- LaRuZn in P-6m2: DFT (LDA) volume 20.4 Å³/atom
- LiHfPtIn in F-43m: DFT (PBEsol) elastic tensor component C44 106.1 GPa, Poisson's ratio (Hill) 0.278, longitudinal sound velocity vl (polycrystalline) 4.379 km/s, shear sound speed (polycrystalline) 2.428 km/s, Debye temperature derived from elastic moduli 315.8 K
- MnVF6 in R-3: DFT (r2SCAN) magnetic moment 0.75 μB per atom
- Ga3AlP3N in Pmm2: optB88-vdW (remark: doubtful: it includes the strain energy of another functional's geometry) formation energy referenced to the Pmm2 phases of Ga3AlN4 and Ga3AlP4 103.7 meV per atom
- SrCa3Ag6In2 in R3m: PET-MAD-S 1.6 (machine-learned potential) volume 23.6 Å³/atom
- Sr2Ag8ZnHg in P-6m2: DFT (PBEsol) DOS within ~0.4 eV of EF 0.377 states/eV per atom
- In3GaSbAs3 in Amm2: SOGGA11 Debye temperature derived from elastic moduli 202.8 K
- K2SF4Cl2 in I4/m: DFT (PBEsol) harmonic average of the effective mass of holes over crystal directions 1.432 m_0
- ZnInAsSe in R3m: hybrid DFT (HSE06) heat of formation -0.57 eV atom⁻¹
- MgTaRh2 in Fm-3m: CHGNet 0.3.0 (machine-learned potential) volume 15.6 Å³/atom
- Na2YBiTe4 in P2/m, (100) in-plane biaxial strain of +2%, no out-of-plane cell relaxation: hybrid DFT (HSE06) theoretical lowest direct band-gap energy E_dir 1.985 eV
- Ti3Mo5 in Fmmm: r2SCAN+SOC volume 15.7 Å³/atom
- ScNiGe in P63mc, at the lattice parameters of ScNiSn: TPSS DOS within ~0.2 eV of EF 0.785 states/eV per atom
- C2BiSbO6 in R3m: MACE-MPA-0+D3(BJ) (machine-learned potential) volume 13.5 Å³/atom
- AuCu4Sn in F-43m: hybrid DFT (HSE06) heat of formation -0.03 eV atom⁻¹
- Hf6TeSe3 in Amm2: r2SCAN+rVV10 mass density 10.72 g/cm³, average nearest-neighbor distance 2.761 angstrom, a-axis lattice constant 5.050 angstrom, length of lattice vector b 5.047 angstrom, average Hf-site bond length (first coordination sphere) 3.109 angstrom
- W3MoSe8 in P-6m2, at the lattice parameters of W3MoS8: rVV10 theoretical lowest direct band-gap energy E_dir 1.395 eV
- MgZnSi2P4 in Cm: PET-OMAD-S+D3(BJ) (machine-learned potential) volume 19.2 Å³/atom
- BeHg3TeS3 in R3m, -0.8% axial strain in the [1-100] direction: hybrid DFT (HSE06) volume 24.6 Å³/atom
- Ag2Cu3Zn in P4/mmm: DFT (LDA) heat of formation 0.03 eV atom⁻¹
- Ti3TaIn2 in P4/mmm: DFT (r2SCAN) ρph(300 K) in the ab plane 25.86 micro-ohm cm, c-axis resistivity due to electron-phonon scattering at 300 K 260.2 micro-ohm cm, λ 0.245, electron mean free path at 300 K 6.408 nm
- LaNi2Ge in R-3m: DFT (PBEsol) heat of formation -0.58 eV atom⁻¹
- Ba3CaTe4 in Cmmm, +2% biaxial strain in the (001) plane, other dimensions held: DFT (r2SCAN) min. optical phonon freq. at Γ (imag. as negative) 44.42 cm⁻¹, mean clamped-ion dielectric constant 5.376, mean long-wavelength refractive index 2.319
- Hf2TiRh9 in P-3m1: DFT (r2SCAN) heat of formation -0.74 eV atom⁻¹
- NaAgS in F-43m: PET-OMAD-S (machine-learned potential) (remark: without LO-TO splitting) highest Γ-point phonon frequency 233 cm⁻¹
- VCoSi in F-43m, +2.4% biaxial strain parallel to (001): DD-RSH-CAM theoretical lowest direct band-gap energy E_dir 1.310 eV
- CsK2InCl4 in P2/m: DFT (PBEsol) arithmetic mean of the Voigt and Reuss shear moduli 8.04 GPa, VRH Young's modulus 21.05 GPa, Poisson's ratio (Hill) 0.309, longitudinal sound velocity vl (polycrystalline) 3.148 km/s, shear sound speed (polycrystalline) 1.656 km/s
- zinc-blende indium bismuthide: TASK DOS within ~0.4 eV of EF 0.061 states/eV per atom
- PdPtSn4 in P4/mmm: hybrid DFT (HSE06) volume 22.5 Å³/atom
- Zr4AuAlN2 in P-6m2: DFT (PBEsol) volume 16.1 Å³/atom
- Sr2MgSb2 in Cmc21: PET-MAD-S 1.6 (machine-learned potential) volume 34.1 Å³/atom
- MgMn3SeSTe2 in Pm: DFT (PBEsol) (remark: not the ground state) Debye temperature derived from elastic moduli 180.8 K